Computed values

* NbWAl₆ (space group P4/mmm, No. 123), neutral missing Nb atom, relative to the pure elements, supercell of 32 atoms: DFT (LDA) (remark: doubtful: it includes the strain energy of another functional's geometry) E_form 2.41 eV
* LaAg₂ (space group Fd3̄m, No. 227), neutral Ag-on-La antisite, 24-atom simulation cell, Ag-rich chemical potentials: DFT-PBE (remark: doubtful: it includes the strain energy of another functional's geometry) E_form -0.72 eV
* Ga₂AsSb (space group P3m1, No. 156), neutral Ga-on-As antisite, relative to the pure elements, supercell of 36 atoms: PET-OMat-S (machine-learned potential) E_form 1.32 eV
* Al₃PAs₂ (space group I4̄m2, No. 119), neutral missing Al atom (next to 4 As), relative to the pure elements, supercell of 30 atoms: MS2 (remark: doubtful: it includes the strain energy of another functional's geometry) E_form 4.95 eV
* Cd₂SeTe (space group R3m, No. 160), neutral missing Cd atom (next to 1 Se and 3 Te), relative to the pure elements, supercell of 32 atoms: MACE-MPA-0+D3(BJ) (machine-learned potential) E_form 1.48 eV
* HfZrGe₂O₈ (space group I4̄, No. 82), neutral Cu interstitial, relative to the pure elements, supercell of 24 atoms: BLYP (remark: doubtful: it includes the strain energy of another functional's geometry) E_form 5.99 eV
* Ga4Al3As7 (space group Cm), neutral Al vacancy (site 1 of 3), 28-atom cell, from the pure elements: DFT (LDA) E_form 3.77 eV
* AlB2-type yttrium diboride, neutral C interstitial, in-plane strain: -1% biaxial, plane: (0001), cell size: 36 atoms, μ_Y at the Y-rich limit: PET-OMat-S (machine-learned potential) E_form 1.14 eV
* Mo₆GaAl (space group Pm3̄, No. 200), neutral missing Ga atom, relative to the pure elements, supercell of 32 atoms: SevenNet-l3i5 (machine-learned potential) E_form 3.22 eV
* B2 IrAl (space group Pm-3m), neutral Al vacancy, 32-atom cell, Al-rich: AM05 (remark: doubtful: it includes the strain energy of another functional's geometry) E_form 2.24 eV
* GaAl₂PAs₂ (space group P3m1, No. 156), neutral As-on-Ga antisite, relative to the pure elements, supercell of 24 atoms: DFT-r2SCAN (remark: doubtful: it includes the strain energy of another functional's geometry) E_form 2.44 eV
* In₂Al₃P₅ (space group Cm, No. 8), neutral Al-on-In antisite (site 1 of 2), relative to the pure elements, supercell of 30 atoms: DFT-PBEsol E_form -0.88 eV
* SrSnS3 (space group Pnma), neutral Sn vacancy, 40-atom cell, from the pure elements: DFT-PBE (remark: doubtful: it includes the strain energy of another functional's geometry) E_form 3.30 eV
* Mg₅Hg₃ (space group P6₃/mcm, No. 193), neutral Hg-on-Mg antisite (8-fold site), 32-atom simulation cell, Hg-rich chemical potentials: SevenNet-0 (machine-learned potential) E_form 0.14 eV
* ThCr2Si2-type BaPd2As2 (space group I4/mmm), neutral As vacancy, 25-atom cell, from the pure elements: PET-OMat-S (machine-learned potential) E_form 0.84 eV
* In3Al2P2As3 (space group Cm), neutral In-on-Al antisite (next to 3 As and 1 P), 30-atom cell, from the pure elements: DFT-PBE E_form 0.53 eV
* HfTiN (space group Cmmm, No. 65), neutral missing N atom (next to 4 Hf and 2 Ti), relative to the pure elements, supercell of 24 atoms: optB88-vdW (remark: doubtful: it includes the strain energy of another functional's geometry) E_form 4.61 eV
* In2Ga2AlP5 (space group Cm), neutral P vacancy (next to 2 Ga and 2 In), 30-atom cell, from the pure elements: PBE+D3 (remark: doubtful: it includes the strain energy of another functional's geometry) E_form 2.50 eV
* zinc orthotellurate (Zn₃TeO₆) (space group R3, No. 146), neutral missing Zn atom (site 1 of 3), relative to the pure elements, supercell of 40 atoms: DFT-PBEsol E_form 5.56 eV
* MgHfB₄ (space group Pmmm, No. 47), neutral H interstitial, relative to the pure elements, supercell of 24 atoms: PET-OMAD-S (machine-learned potential) E_form 0.81 eV
* molybdenum mononitride (MoN) (space group P6₃/mmc, No. 194), neutral B interstitial, 32-atom simulation cell, Mo-rich chemical potentials: DFT-r2SCAN E_form 4.87 eV
* WMo₃ (space group P4/mmm, No. 123), neutral missing Mo atom (next to 4 Mo and 4 W), 32-atom simulation cell, W-rich chemical potentials: DFT-r2SCAN (remark: doubtful: it includes the strain energy of another functional's geometry) E_form 3.09 eV
* NiCuSb₂ (space group P3̄m1, No. 164), neutral missing Sb atom, relative to the pure elements, supercell of 36 atoms: DFT-r2SCAN E_form 1.46 eV
* A15 Zr₃Au, neutral C interstitial, 32-atom simulation cell, Zr-rich chemical potentials: PET-OMat-S (machine-learned potential) E_form 1.20 eV